DFT results

Q: What does DFT-HSE06 give for GeC (R3m)?
A: The calculated smallest direct gap is 4.309 eV.

Q: What does DFT (LDA) give for GaYN2 (P-3m1)?
A: The electron effective mass is 0.24 electron masses.

Task: estimate the vdW-DF-cx result for trigonal MnAs₂Se₂ (P-3m1).
Answer: formation energy -0.07 eV per atom

Q: What does DFT-PBEsol give for WTaMoCo5 (Cm)?
A: The mean distance from the Co site to its 12 nearest neighbours is 2.574 Å.

Q: What does DFT-r2SCAN give for tetragonal K₃Cd₂F₇ (I4/mmm) (in the K₃Zn₂F₇ lattice)?
A: The mean distance to the nearest neighbour is 2.193 Å and the mean distance from the Cd site to its 6 nearest neighbours is 2.091 Å.

Q: What does SevenNet-l3i5 (machine-learned potential) give for ScMnGe (I4/mmm)?
A: The shear modulus (Hill average) is 47.44 GPa, the Young's modulus (Hill average) is 124.7 GPa, the energy relative to the P-62m structure is 19.05 meV/atom, the Poisson's ratio (Hill average) is 0.315, the longitudinal speed of sound in a polycrystal is 5.601 km/s and the transverse speed of sound in a polycrystal is 2.913 km/s.

Q: What does SCAN+rVV10 give for hexagonal LaSH (P-6m2)?
A: The volume is 18.2 Å³ per atom.

Task: estimate the DFT-HSE06 result for Ag8SbP2 (C2/m).
Answer: density of states within about 0.4 eV of the Fermi level 0.176 states/eV per atom

Task: estimate the rVV10 result for monoclinic Ru₄Co₂NiAl₇ (C2/m).
Answer: density of states within about 0.4 eV of the Fermi level 0.451 states/eV per atom

Q: What does MS0 give for Au3PO4 (P-43m)?
A: The reflectance at 589 nm is 12.70 %, the refractive index at 589 nm is 1.820, the extinction coefficient at 589 nm is 0.622, the refractive index at 193 nm is 2.229 and the extinction coefficient at 193 nm is 0.988.

Q: What does LAK give for trigonal Hf₂SnS₃Se₃ (P3m1) (remark: doubtful: it includes the strain energy of another functional's geometry)?
A: The formation energy is -1.21 eV per atom.

Q: What does DFT-HSE06 give for rhombohedral CuScSeTe (R3m)?
A: The calculated band gap is 0.68 eV.

Task: estimate the Hartree-Fock result for CdHg3Zn4Se8 (P3m1) (+1.6% biaxial strain in the (10-10) plane, other dimensions held).
Answer: energy relative to the unstrained cell 5.400 meV/atom and mean in-plane stress, positive in tension 1.863 GPa

Q: What does DFT-r2SCAN give for cubic Pt₃Tl₇ (Im-3m) (remark: doubtful)?
A: The density of states within about 0.4 eV of the Fermi level is 0.333 states/eV per atom.

Task: estimate the TASK result for tetragonal Pb₆CdS₇ (I4/mmm) (under biaxial strain of +1% in the (001) plane).
Answer: calculated band gap 1.85 eV

Q: What does DFT-PBEsol give for monoclinic Ba₃Sr₂CaPd₃Ag₃ (C2) (under biaxial strain of -1% in the (100) plane)?
A: The volume is 28.7 Å³ per atom.

Q: What does DFT-r2SCAN give for monoclinic Sb₂STe₂ (Cm)?
A: The calculated smallest direct gap is 0.685 eV.

Task: estimate the DFT-PBEsol result for tetragonal CoCu₄Al₂ (I4mm).
Answer: density of states within about 0.2 eV of the Fermi level 0.716 states/eV per atom, spin polarisation near the Fermi level -51.97 % and largest spin moment on one atom 1.551 μB

Q: What does DFT-r2SCAN give for Mn2OsSi (F-43m) (on the lattice of Mn2FeSi) (remark: doubtful)?
A: The magnetic moment is 0.50 μB per atom.

Task: estimate the MACE-MPA-0+D3(BJ) (machine-learned potential) result for triclinic BiSb₃P₄Se₄ (P1) (remark: without LO-TO splitting).
Answer: highest zone-center phonon 326 cm⁻¹

Task: estimate the PBEsol+DMFT result for hexagonal NiCN₂ (P6₃/mmc) (remark: not the ground state).
Answer: largest lasting moment of a d shell in the paramagnet 1.700 μB and largest instantaneous moment of a d shell 1.789 μB

Q: What does MACE-MPA-0 (machine-learned potential) give for yavapaiite-type SrGeP₂O₈ (C2/m)?
A: The bulk modulus is 77 GPa.

Task: estimate the DFT-r2SCAN result for K2NiF4-type Ba₂ZrO₄ (applied [001]–[100] shear of +3%) (remark: doubtful).
Answer: hole mass (harmonic mean over directions) 1.611 m_e

Task: estimate the HISS result for monoclinic Ni₃PtAu₂Cu₉ (Cm).
Answer: magnetic moment 0.20 μB per atom

Q: What does SCAN+rVV10 give for rhombohedral PbSb₃ (R-3m)?
A: The density of states within about 0.2 eV of the Fermi level is 0.341 states/eV per atom.

Q: What does DFT-r2SCAN give for orthorhombic Al₂STe₂ (Imm2)?
A: The density is 3.827 g/cm³, the mean distance to the nearest neighbour is 2.378 Å, the lattice constant a is 4.145 Å, the lattice constant b is 12.06 Å, the lattice constant c is 5.923 Å and the mean distance from the Al site to its first shell of neighbours is 2.197 Å.

Q: What does DFT-r2SCAN give for Ba2FePbO6 (Fm-3m) (remark: not the ground state)?
A: The magnetic moment is 0.39 μB per atom.

Task: estimate the DFT-PBEsol result for MnPtCu2 (P4/mmm) (at 5 GPa).
Answer: volume 12.6 Å³ per atom

Q: What does PBEsol+DMFT give for cubic Ti₃PbO (Pm-3m)?
A: The largest lasting moment of a d shell in the paramagnet is 0.556 μB, the largest instantaneous moment of a d shell is 1.706 μB and the mass enhancement of the quasiparticles is 1.627.

Task: estimate the rMGGAC result for tetragonal KNaMnH₆ (P4₂/mmc).
Answer: largest spin moment on one atom 3.151 μB

Q: What does PET-OMat-S (machine-learned potential) give for orthorhombic TaNbW₆ (Cmmm)?
A: The shear modulus (Hill average) is 104.6 GPa, the Young's modulus (Hill average) is 277.3 GPa, the Poisson's ratio (Hill average) is 0.326, the longitudinal speed of sound in a polycrystal is 4.849 km/s, the transverse speed of sound in a polycrystal is 2.466 km/s and the elastic Debye temperature is 322.4 K.

Task: estimate the DFT-r2SCAN result for monoclinic Ga₂Si₂S₅O (Cm).
Answer: hole mass (harmonic mean over directions) 0.735 m_e